- cubic Ba$_2$AlTaO$_6$ (barium aluminum tantalate) (Fm-3m), temperature: 300, grain: 20, mass of: Ba, mass: 87.6: Boltzmann equation in r²SCAN, with Ba's mass set to 87.6 share of the lattice thermal conductivity that is tunnelling between modes at 300 K by the Boltzmann equation in r2SCAN, with one element's mass changed 4.89 %, share of the heat-carrying phonons' scattering that is by four-phonon collisions at 300 K by the Boltzmann equation in r2SCAN, with one element's mass changed 3.9 %, free path beyond which half of the heat is carried at 300 K by the Boltzmann equation in r2SCAN, with one element's mass changed 35.6 nm, lattice thermal conductivity along a at 300 K by the Boltzmann equation in r2SCAN, with one element's mass changed 8.12 W/(m K), lattice thermal conductivity along b at 300 K by the Boltzmann equation in r2SCAN, with one element's mass changed 8.12 W/(m K), lattice thermal conductivity along c at 300 K by the Boltzmann equation in r2SCAN, with one element's mass changed 8.12 W/(m K)
- Al2Rh4O9 (P-3c1), temperature: 300, mass of: Al, mass: 102.9: Boltzmann equation in r²SCAN, with Al's mass set to 102.9 share of the lattice thermal conductivity that is tunnelling between modes at 300 K by the Boltzmann equation in r2SCAN, with one element's mass changed 1.31 %, share of the heat-carrying phonons' scattering that is by four-phonon collisions at 300 K by the Boltzmann equation in r2SCAN, with one element's mass changed 2.8 %, free path beyond which half of the heat is carried at 300 K by the Boltzmann equation in r2SCAN, with one element's mass changed 234.4 nm, lattice thermal conductivity along a at 300 K by the Boltzmann equation in r2SCAN, with one element's mass changed 28.90 W/(m K), lattice thermal conductivity along b at 300 K by the Boltzmann equation in r2SCAN, with one element's mass changed 28.90 W/(m K), lattice thermal conductivity along c at 300 K by the Boltzmann equation in r2SCAN, with one element's mass changed 23.86 W/(m K)
- orthorhombic Rb$_2$SnTe$_4$ (Pnma), temperature: 300, mass of: Rb, mass: 132.9: Boltzmann equation in r²SCAN+rVV10, with Rb's mass set to 132.9 share of the lattice thermal conductivity that is tunnelling between modes at 300 K by the Boltzmann equation in r2SCAN, with one element's mass changed 38.27 %, share of the heat-carrying phonons' scattering that is by four-phonon collisions at 300 K by the Boltzmann equation in r2SCAN, with one element's mass changed 16.9 %, free path beyond which half of the heat is carried at 300 K by the Boltzmann equation in r2SCAN, with one element's mass changed 6.6 nm, lattice thermal conductivity along a at 300 K by the Boltzmann equation in r2SCAN, with one element's mass changed 0.23 W/(m K), lattice thermal conductivity along b at 300 K by the Boltzmann equation in r2SCAN, with one element's mass changed 0.32 W/(m K), lattice thermal conductivity along c at 300 K by the Boltzmann equation in r2SCAN, with one element's mass changed 0.28 W/(m K)
- rhombohedral AlCoO$_3$ (R3c), temperature: 300, mass of: Co, mass: 27.0: Boltzmann equation in r²SCAN, with Co's mass set to 27 share of the lattice thermal conductivity that is tunnelling between modes at 300 K by the Boltzmann equation in r2SCAN, with one element's mass changed 0.39 %, share of the heat-carrying phonons' scattering that is by four-phonon collisions at 300 K by the Boltzmann equation in r2SCAN, with one element's mass changed 2.2 %, free path beyond which half of the heat is carried at 300 K by the Boltzmann equation in r2SCAN, with one element's mass changed 89.7 nm, lattice thermal conductivity along a at 300 K by the Boltzmann equation in r2SCAN, with one element's mass changed 59.27 W/(m K), lattice thermal conductivity along b at 300 K by the Boltzmann equation in r2SCAN, with one element's mass changed 59.27 W/(m K), lattice thermal conductivity along c at 300 K by the Boltzmann equation in r2SCAN, with one element's mass changed 72.06 W/(m K)
- ScSbO4 (Cmmm), temperature: 300, mass of: Sb, mass: 180.9: Boltzmann equation in r²SCAN, with Sb's mass set to 180.9 share of the lattice thermal conductivity that is tunnelling between modes at 300 K by the Boltzmann equation in r2SCAN, with one element's mass changed 0.86 %, share of the heat-carrying phonons' scattering that is by four-phonon collisions at 300 K by the Boltzmann equation in r2SCAN, with one element's mass changed 3.3 %, free path beyond which half of the heat is carried at 300 K by the Boltzmann equation in r2SCAN, with one element's mass changed 70.0 nm, lattice thermal conductivity along a at 300 K by the Boltzmann equation in r2SCAN, with one element's mass changed 18.78 W/(m K), lattice thermal conductivity along b at 300 K by the Boltzmann equation in r2SCAN, with one element's mass changed 28.62 W/(m K), lattice thermal conductivity along c at 300 K by the Boltzmann equation in r2SCAN, with one element's mass changed 52.20 W/(m K)
- tetragonal ordered Hg$_{0.5}$Cd$_{0.5}$Te (I-42d), temperature: 300, mass of: Hg, mass: 112.4: Boltzmann equation in r²SCAN+rVV10, with Hg's mass set to 112.4 share of the lattice thermal conductivity that is tunnelling between modes at 300 K by the Boltzmann equation in r2SCAN, with one element's mass changed 13.00 %, share of the heat-carrying phonons' scattering that is by four-phonon collisions at 300 K by the Boltzmann equation in r2SCAN, with one element's mass changed 42.0 %, free path beyond which half of the heat is carried at 300 K by the Boltzmann equation in r2SCAN, with one element's mass changed 14.8 nm, lattice thermal conductivity along a at 300 K by the Boltzmann equation in r2SCAN, with one element's mass changed 0.97 W/(m K), lattice thermal conductivity along b at 300 K by the Boltzmann equation in r2SCAN, with one element's mass changed 0.97 W/(m K), lattice thermal conductivity along c at 300 K by the Boltzmann equation in r2SCAN, with one element's mass changed 1.03 W/(m K)
- tetragonal AlAsO$_4$ (aluminum arsenate) (I4$_1$md), temperature: 300, grain: 20, mass of: As, mass: 27.0: Boltzmann equation in r²SCAN, with As's mass set to 27 share of the lattice thermal conductivity that is tunnelling between modes at 300 K by the Boltzmann equation in r2SCAN, with one element's mass changed 1.98 %, share of the heat-carrying phonons' scattering that is by four-phonon collisions at 300 K by the Boltzmann equation in r2SCAN, with one element's mass changed 2.6 %, free path beyond which half of the heat is carried at 300 K by the Boltzmann equation in r2SCAN, with one element's mass changed 52.2 nm, lattice thermal conductivity along a at 300 K by the Boltzmann equation in r2SCAN, with one element's mass changed 35.55 W/(m K), lattice thermal conductivity along b at 300 K by the Boltzmann equation in r2SCAN, with one element's mass changed 35.55 W/(m K), lattice thermal conductivity along c at 300 K by the Boltzmann equation in r2SCAN, with one element's mass changed 46.91 W/(m K)
- orthorhombic PdPtS$_2$ (Pmmm), temperature: 300, mass of: S, mass: 79.0: Boltzmann equation in r²SCAN, with S's mass set to 79 share of the lattice thermal conductivity that is tunnelling between modes at 300 K by the Boltzmann equation in r2SCAN, with one element's mass changed 0.00 %, share of the heat-carrying phonons' scattering that is by four-phonon collisions at 300 K by the Boltzmann equation in r2SCAN, with one element's mass changed 8.0 %, free path beyond which half of the heat is carried at 300 K by the Boltzmann equation in r2SCAN, with one element's mass changed 141.1 nm, lattice thermal conductivity along a at 300 K by the Boltzmann equation in r2SCAN, with one element's mass changed 50.05 W/(m K), lattice thermal conductivity along b at 300 K by the Boltzmann equation in r2SCAN, with one element's mass changed 32.64 W/(m K), lattice thermal conductivity along c at 300 K by the Boltzmann equation in r2SCAN, with one element's mass changed 28.88 W/(m K)
- cubic AuGaZr (F-43m), temperature: 300, mass of: Ga, mass: 204.0: Boltzmann equation in r²SCAN, with Ga's mass set to 204 share of the lattice thermal conductivity that is tunnelling between modes at 300 K by the Boltzmann equation in r2SCAN, with one element's mass changed 0.50 %, share of the heat-carrying phonons' scattering that is by four-phonon collisions at 300 K by the Boltzmann equation in r2SCAN, with one element's mass changed 8.3 %, free path beyond which half of the heat is carried at 300 K by the Boltzmann equation in r2SCAN, with one element's mass changed 83.2 nm, lattice thermal conductivity along a at 300 K by the Boltzmann equation in r2SCAN, with one element's mass changed 15.48 W/(m K), lattice thermal conductivity along b at 300 K by the Boltzmann equation in r2SCAN, with one element's mass changed 15.48 W/(m K), lattice thermal conductivity along c at 300 K by the Boltzmann equation in r2SCAN, with one element's mass changed 15.48 W/(m K)
- trigonal AlLaLiO$_6$Sb (P312), temperature: 300, grain: 20, mass of: Li, mass: 1.0: Boltzmann equation in r²SCAN, with Li's mass set to 1 share of the lattice thermal conductivity that is tunnelling between modes at 300 K by the Boltzmann equation in r2SCAN, with one element's mass changed 6.21 %, share of the heat-carrying phonons' scattering that is by four-phonon collisions at 300 K by the Boltzmann equation in r2SCAN, with one element's mass changed 6.4 %, free path beyond which half of the heat is carried at 300 K by the Boltzmann equation in r2SCAN, with one element's mass changed 12.8 nm, lattice thermal conductivity along a at 300 K by the Boltzmann equation in r2SCAN, with one element's mass changed 4.73 W/(m K), lattice thermal conductivity along b at 300 K by the Boltzmann equation in r2SCAN, with one element's mass changed 4.73 W/(m K), lattice thermal conductivity along c at 300 K by the Boltzmann equation in r2SCAN, with one element's mass changed 5.16 W/(m K)
- sulvanite-type copper vanadium telluride (P-43m), temperature: 300, mass of: V, mass: 181.0: Boltzmann equation in r²SCAN, with V's mass set to 181 share of the lattice thermal conductivity that is tunnelling between modes at 300 K by the Boltzmann equation in r2SCAN, with one element's mass changed 0.82 %, share of the heat-carrying phonons' scattering that is by four-phonon collisions at 300 K by the Boltzmann equation in r2SCAN, with one element's mass changed 9.0 %, free path beyond which half of the heat is carried at 300 K by the Boltzmann equation in r2SCAN, with one element's mass changed 118.9 nm, lattice thermal conductivity along a at 300 K by the Boltzmann equation in r2SCAN, with one element's mass changed 5.79 W/(m K), lattice thermal conductivity along b at 300 K by the Boltzmann equation in r2SCAN, with one element's mass changed 5.79 W/(m K), lattice thermal conductivity along c at 300 K by the Boltzmann equation in r2SCAN, with one element's mass changed 5.79 W/(m K)
- tetragonal Ag$_2$SiTe$_4$Zn (I-4), temperature: 300, mass of: Ag, mass: 53.0: Boltzmann equation in r²SCAN+rVV10, with Ag's mass set to 53 share of the lattice thermal conductivity that is tunnelling between modes at 300 K by the Boltzmann equation in r2SCAN, with one element's mass changed 6.66 %, share of the heat-carrying phonons' scattering that is by four-phonon collisions at 300 K by the Boltzmann equation in r2SCAN, with one element's mass changed 27.5 %, free path beyond which half of the heat is carried at 300 K by the Boltzmann equation in r2SCAN, with one element's mass changed 26.7 nm, lattice thermal conductivity along a at 300 K by the Boltzmann equation in r2SCAN, with one element's mass changed 1.55 W/(m K), lattice thermal conductivity along b at 300 K by the Boltzmann equation in r2SCAN, with one element's mass changed 1.55 W/(m K), lattice thermal conductivity along c at 300 K by the Boltzmann equation in r2SCAN, with one element's mass changed 1.47 W/(m K)
- delafossite copper scandium oxide (R-3m), temperature: 300, mass of: Cu, mass: 10.0: Boltzmann equation in r²SCAN, with Cu's mass set to 10 share of the lattice thermal conductivity that is tunnelling between modes at 300 K by the Boltzmann equation in r2SCAN, with one element's mass changed 0.62 %, share of the heat-carrying phonons' scattering that is by four-phonon collisions at 300 K by the Boltzmann equation in r2SCAN, with one element's mass changed 11.4 %, free path beyond which half of the heat is carried at 300 K by the Boltzmann equation in r2SCAN, with one element's mass changed 112.4 nm, lattice thermal conductivity along a at 300 K by the Boltzmann equation in r2SCAN, with one element's mass changed 26.07 W/(m K), lattice thermal conductivity along b at 300 K by the Boltzmann equation in r2SCAN, with one element's mass changed 26.07 W/(m K), lattice thermal conductivity along c at 300 K by the Boltzmann equation in r2SCAN, with one element's mass changed 33.86 W/(m K)
- cubic Y$_2$Si$_2$O$_7$ (yttrium disilicate) (Fd-3m), temperature: 300, mass of: Y, mass: 22.2: Boltzmann equation in r²SCAN, with Y's mass set to 22.2 share of the lattice thermal conductivity that is tunnelling between modes at 300 K by the Boltzmann equation in r2SCAN, with one element's mass changed 10.57 %, share of the heat-carrying phonons' scattering that is by four-phonon collisions at 300 K by the Boltzmann equation in r2SCAN, with one element's mass changed 4.3 %, free path beyond which half of the heat is carried at 300 K by the Boltzmann equation in r2SCAN, with one element's mass changed 27.1 nm, lattice thermal conductivity along a at 300 K by the Boltzmann equation in r2SCAN, with one element's mass changed 9.03 W/(m K), lattice thermal conductivity along b at 300 K by the Boltzmann equation in r2SCAN, with one element's mass changed 9.03 W/(m K), lattice thermal conductivity along c at 300 K by the Boltzmann equation in r2SCAN, with one element's mass changed 9.03 W/(m K)
- chalcopyrite BeGeN$_2$, temperature: 300, mass of: Ge, mass: 28.1: Boltzmann equation in r²SCAN, with Ge's mass set to 28.1 share of the lattice thermal conductivity that is tunnelling between modes at 300 K by the Boltzmann equation in r2SCAN, with one element's mass changed 0.55 %, share of the heat-carrying phonons' scattering that is by four-phonon collisions at 300 K by the Boltzmann equation in r2SCAN, with one element's mass changed 2.0 %, free path beyond which half of the heat is carried at 300 K by the Boltzmann equation in r2SCAN, with one element's mass changed 175.3 nm, lattice thermal conductivity along a at 300 K by the Boltzmann equation in r2SCAN, with one element's mass changed 126.02 W/(m K), lattice thermal conductivity along b at 300 K by the Boltzmann equation in r2SCAN, with one element's mass changed 126.02 W/(m K), lattice thermal conductivity along c at 300 K by the Boltzmann equation in r2SCAN, with one element's mass changed 145.53 W/(m K)
- hexagonal InN$_4$P$_2$ (P-62m), temperature: 300, mass of: In, mass: 24.3: Boltzmann equation in r²SCAN, with In's mass set to 24.3 share of the lattice thermal conductivity that is tunnelling between modes at 300 K by the Boltzmann equation in r2SCAN, with one element's mass changed 0.42 %, share of the heat-carrying phonons' scattering that is by four-phonon collisions at 300 K by the Boltzmann equation in r2SCAN, with one element's mass changed 3.5 %, free path beyond which half of the heat is carried at 300 K by the Boltzmann equation in r2SCAN, with one element's mass changed 201.5 nm, lattice thermal conductivity along a at 300 K by the Boltzmann equation in r2SCAN, with one element's mass changed 58.71 W/(m K), lattice thermal conductivity along b at 300 K by the Boltzmann equation in r2SCAN, with one element's mass changed 58.71 W/(m K), lattice thermal conductivity along c at 300 K by the Boltzmann equation in r2SCAN, with one element's mass changed 18.92 W/(m K)